α-cristobalite SiO2(101) surface with 2.4 OSi(CH3)3 and 2.4 OH groups per nm², C atom (in a molecule with no bond to the surface; bonded to 3 H and C; one of 4 alike) of intact adsorbed Si(OEt)4, coverage 0.61 per nm² by r2SCAN ΔSCF on r2SCAN+rVV10 geometries (remark: its lab check passed, but had no case like this; one of several forms of this termination) -> C 1s core-level binding energy (CLBE, from the surface's pre-adsorption vacuum level, aligned to one measured peak) 289.70 eV
hydroxylated monoclinic HfO2(-111), with 2.3 terminal OH and 2.3 bridging OH per nm², C atom (in C8H19HfO3; bonded to O and 3 C; one of 2 alike) of the adsorbed product of the step O-Hf(OtBu)3* + H2O → O-Hf(OH)(OtBu)2* + tBuOH (earlier: Hf(OtBu)4 binds at O-H and loses OtBu as tBuOH), coverage 0.76 per nm² by PBEsol ΔSCF on r2SCAN+rVV10 geometries (remark: its lab check passed, but had no case like this; the product may have lower forms) -> C 1s core-level binding energy (CLBE, from the surface's pre-adsorption vacuum level, aligned to one measured peak) 292.00 eV